ordered Cd0.5Zn0.5Ga2O4 in #216, +2.4% uniaxial strain along [110], other dimensions held by PBE -> electron effective mass 0.21 m_e